DFT results

rev-vdW-DF2 predicts that the sublimation BeCl2(s) → BeCl2(g) (chain structure, space group Ibam, 2 formula units per primitive cell) (remark: this method missed its lab check on differences between like compounds) has a change in zero-point vibrational energy (ZPVE) upon sublimation of -3.6 kJ/mol.
rev-vdW-DF2 gives solid C3H6F5NOSi (SMILES C[N+]1(C)O[Si-]1(F)(F)C(F)(F)F) (4 formula units per primitive unit cell of the Pnma molecular crystal) (remark: this method missed its lab check on differences between like compounds) a change in zero-point vibrational energy (ZPVE) upon sublimation of -2.7 kJ/mol.
rev-vdW-DF2 predicts that solid C8H18Br4Si2 (SMILES CC(C)(C)[Si](Br)(Br)[Si](Br)(Br)C(C)(C)C) (P-1 phase, molecular solid, 1 formula unit in each primitive cell) (remark: this method missed its lab check on differences between like compounds) has a change in zero-point vibrational energy (ZPVE) upon sublimation of -1.0 kJ/mol.
rev-vdW-DF2 predicts that crystalline MoF6 (4 formula units per primitive unit cell of the Pnma molecular crystal) (remark: this method missed its lab check on differences between like compounds; the volume may be wrong, to judge by measurements) has a change in zero-point vibrational energy (ZPVE) upon sublimation of -2.3 kJ/mol.
rev-vdW-DF2 gives the sublimation Al(tmeda)H3(s) → Al(tmeda)H3(g) (crystallizing as chains in P21/c, with Z = 4 for the primitive cell) (remark: this method missed its lab check on differences between like compounds) a change in zero-point vibrational energy (ZPVE) upon sublimation of -7.5 kJ/mol.
rev-vdW-DF2 predicts that the sublimation 1/2 Ga2(dmae)2(Me)4(s) → GaC6H16NO(g) (molecular crystal, space group Pna21, hypothetical packing copied from the In analogue) (remark: this method missed its lab check on differences between like compounds) has a change in zero-point vibrational energy (ZPVE) upon sublimation of -3.4 kJ/mol.
rev-vdW-DF2 predicts that solid Zr(C6H10NO2)2(OtBu)2 (C6H10NO2 has SMILES CC([O-])=CC(=O)N(C)C) (molecular crystal, space group C2/c, 2 formula units per primitive cell, hypothetical packing copied from the Ti analogue) (remark: this method missed its lab check on differences between like compounds) has a change in zero-point vibrational energy (ZPVE) upon sublimation of -6.1 kJ/mol.
rev-vdW-DF2 gives Rh(C5H7O2)3(cr) (molecular solid, P21/c, 4 f.u. per primitive cell, assumed isostructural with the chromium analogue) (remark: this method missed its lab check on differences between like compounds) a change in zero-point vibrational energy (ZPVE) upon sublimation of -6.8 kJ/mol.
rev-vdW-DF2 predicts that solid Al(C5H7O3)3 (C5H7O3 has SMILES COC(=O)C=C(C)[O-]) (molecular crystal in the P-1 structure, primitive cell of 2 formula units) (remark: this method missed its lab check on differences between like compounds) has a change in zero-point vibrational energy (ZPVE) upon sublimation of -5.9 kJ/mol.
rev-vdW-DF2 gives solid Ni(C6H9O2)2 (C6H9O2 has SMILES CC(=O)C(C)=C(C)[O-]) (molecular crystal, space group P-1, 1 formula unit per primitive cell) (remark: this method missed its lab check on differences between like compounds; a free molecule has an imaginary mode) a change in zero-point vibrational energy (ZPVE) upon sublimation of -5.3 kJ/mol.
rev-vdW-DF2 predicts that solid Os(C7H8)(C6H8) (C7H8 has SMILES Cc1ccccc1, C6H8 has SMILES C1=CCCC=C1) (molecular solid, P-1, 2 f.u. per primitive cell, assumed isostructural with the ruthenium analogue) (remark: this method missed its lab check on differences between like compounds) has a change in zero-point vibrational energy (ZPVE) upon sublimation of -4.0 kJ/mol.
rev-vdW-DF2 predicts that crystalline Mo(C6H6)2 (molecular crystal, space group Pa-3, 4 formula units per primitive cell, hypothetical packing copied from the Cr analogue) (remark: this method missed its lab check on differences between like compounds; the crystal wasn't fully relaxed) has a change in zero-point vibrational energy (ZPVE) upon sublimation of -2.0 kJ/mol.
rev-vdW-DF2 predicts that crystalline W(C5H5)(CO)3H (molecular crystal in the P21/c structure, primitive cell of 4 formula units) (remark: this method missed its lab check on differences between like compounds) has a change in zero-point vibrational energy (ZPVE) upon sublimation of -2.6 kJ/mol.
rev-vdW-DF2 gives crystalline Os(C5H5)2 (molecular crystal, space group Pnma, 4 formula units per primitive cell, hypothetical packing copied from the Ru analogue) (remark: this method missed its lab check on differences between like compounds) a change in zero-point vibrational energy (ZPVE) upon sublimation of -4.2 kJ/mol.
rev-vdW-DF2 gives solid In(hfac)(Me)2 (disordered molecular crystal modeled as ordered, space group I41/a, 8 formula units in the primitive cell) (remark: this method missed its lab check on differences between like compounds; the volume may be wrong, to judge by measurements; a free molecule has an imaginary mode) a change in zero-point vibrational energy (ZPVE) upon sublimation of -4.1 kJ/mol.
rev-vdW-DF2 gives solid Ru(C5H3BrI)(C5H5) (C5H3BrI has SMILES Brc1c[cH-]cc1I) (molecular crystal, space group P212121, 4 formula units per primitive cell, hypothetical packing copied from the Fe analogue) (remark: this method missed its lab check on differences between like compounds) a change in zero-point vibrational energy (ZPVE) upon sublimation of -1.6 kJ/mol.
rev-vdW-DF2 gives solid C12H27B (SMILES CC(C)(C)B(C(C)(C)C)C(C)(C)C) (molecular crystal, space group P63) (remark: this method missed its lab check on differences between like compounds) a change in zero-point vibrational energy (ZPVE) upon sublimation of -0.3 kJ/mol.
rev-vdW-DF2 predicts that solid B3N3H3Br3 (SMILES BrB1NB(Br)NB(Br)N1) (molecular crystal, space group Pnma, 4 formula units per primitive cell) (remark: this method missed its lab check on differences between like compounds) has a change in zero-point vibrational energy (ZPVE) upon sublimation of -0.8 kJ/mol.
rev-vdW-DF2 gives the sublimation Sn2(OiPr)2Cl2(s) → Sn2(OiPr)2Cl2(g) (molecular crystal in the P21/c structure, primitive cell of 2 formula units) (remark: this method missed its lab check on differences between like compounds) a change in zero-point vibrational energy (ZPVE) upon sublimation of -3.4 kJ/mol.
rev-vdW-DF2 predicts that solid CH3GeNO (SMILES O=C=[N][GeH3]) (4 formula units per primitive unit cell of the Pnma molecular crystal) (remark: this method missed its lab check on differences between like compounds) has a change in zero-point vibrational energy (ZPVE) upon sublimation of -4.0 kJ/mol.
rev-vdW-DF2 predicts that the sublimation 1/2 Hf2(NMe2)8(s) → HfC8H24N4(g) (molecular crystal in the C2/c structure, primitive cell of 2 formula units) (remark: this method missed its lab check on differences between like compounds) has a change in zero-point vibrational energy (ZPVE) upon sublimation of -9.0 kJ/mol.
rev-vdW-DF2 predicts that crystalline WF6 (4 formula units per primitive unit cell of the Pnma molecular crystal) (remark: this method missed its lab check on differences between like compounds; the volume may be wrong, to judge by measurements) has a change in zero-point vibrational energy (ZPVE) upon sublimation of -2.2 kJ/mol.
rev-vdW-DF2 predicts that solid Fe(PH3)(CO)4 (molecular crystal, space group Cc, 2 formula units per primitive cell) (remark: this method missed its lab check on differences between like compounds) has a change in zero-point vibrational energy (ZPVE) upon sublimation of -4.3 kJ/mol.
rev-vdW-DF2 gives solid Zn(hmds)2 (molecular crystal in the P21/c structure, primitive cell of 4 formula units) (remark: this method missed its lab check on differences between like compounds) a change in zero-point vibrational energy (ZPVE) upon sublimation of -3.6 kJ/mol.